{"formula": "YCuZnAs2", "sg": "P3m1", "case": "temperature: 900, bands: hse06, carriers: electrons, doping: 19", "xc": "AMSET without the carriers' screening of phonons (r²SCAN's bands fitted to HSE06's, with spin-orbit coupling)", "AMSET-calculated electron mobility μe at 900 K [cm2/V·s]": 30, "electron drift mobility along the second-best axis at T = 900 K from AMSET [cm2/V·s]": 36, "relative contribution of polar optical phonons to electron scattering in the pure crystal at 900 K [%]": 80, "inverse electron lifetime due to polar phonons in the impurity-free crystal at 900 K [per ps]": 96.9, "μe (n = 10¹⁹ cm⁻³, 900 K, AMSET) [cm2/V·s]": 29, "AMSET n-type conductivity at 900 K for n = 10¹⁹ cm⁻³ [S/cm]": 88}
{"formula": "CuTeCl5", "sg": "P4/n", "xc": "r²SCAN's bands fitted to HSE06's (with spin-orbit coupling)", "Eg used (HSE06+SOC) [eV]": 1.31}
{"formula": "Ba6SrNi2O9", "sg": "I4mm", "xc": "PBEsol+U, on the structure from r²SCAN+U, of the electrons alone, at long wavelengths", "RI": 2.107, "birefringence magnitude": 0.009}
{"formula": "PdO2", "sg": "Pbcn", "xc": "r²SCAN+rVV10", "density [g/cm³]": 7.12, "energy relative to the most stable decomposition products [meV/atom]": 25, "atomization energy per atom [eV atom⁻¹]": 3.86, "experimental value": "PdO2 (rutile, P42/mnm): density 7.44 g/cm³ (powder, pycnometric)"}